First-principles data

A defect pair of Hf substituting for Ge and N substituting for O in quartz-type GeO2 (charge +1, spin 1, about C1 symmetry, nucleus: Hf with 4 O at 1.90 to 2.27 Å and 1 N at 2.35 Å, part of the defect, 2.35 Å from the atom with the most spin) was studied in r2SCAN on HSE06 geometries (remark: the isotropic part lacks core polarization), where its A_iso(¹⁷⁷Hf) equals -17.4 MHz and its ¹⁷⁷Hf dipolar HFC A_dip (A∥ = A_iso + 2A_dip) equals -0.44 MHz.

the reaction SiHCl3* → SiCl3* + H* on Co/Si-terminated CoSi(100) precovered with 1.3 iPr-amd per nm² (1.56 nm² cell, iPr-amd: N,N'-diisopropylacetamidinate) was studied in r2SCAN+rVV10//rev-vdW-DF2 (remark: the same calculation in rev-vdW-DF2 missed its lab check on clean surfaces' barriers; any barrier to entering the layer is left out; the slab's lower magnetic state isn't used), where its apparent activation barrier, referenced to the gas-phase reactant equals -0.09 eV.

Within DLPNO-CCSD(T)/CBS//B3LYP-D4 plus ωB97M-V/SMD solvation, the aqueous cleavage of the Ge-Si bond of GeH2F-SiH3 (a cluster model of SiGe) by HF (3 further explicit waters, etchant at 1 mol/L, direct path with no adduct) (remark: this method missed its lab check; the change with temperature is unreliable; ωB97M-V's barriers for Ge and SiGe are far above those from measured etch rates) is found to have a log10 of the reaction rate per bond in 1/s from the Eyring equation at 80 °C with 1 M etchant of -14.2.

An O atom (neighbours In at 2.15 Å (which has 5 O), In at 2.17 Å (6 O), In at 2.20 Å (6 O), In at 2.24 Å (6 O)) in non-crystalline In–Ga–Zn oxide with [In]:[Ga]:[Zn] = 10:1:1 (defect-free, melt-quenched sample 7, broadened by 1 eV, energy scale aligned to the experimental peak of ZnO) was studied in LAK with a full core hole on r2SCAN geometries (remark: not checked against measurements; a learned potential made the glass), where its O K-edge absorption intensity at the top of peak 1 of 3 (as a cross section) equals 1.05 Mb, its O K-edge XANES peak height (absolute cross section, 2nd of 3 peaks) equals 0.53 Mb and its O K-edge absorption cross section at the 3rd of 3 peaks equals 0.74 Mb.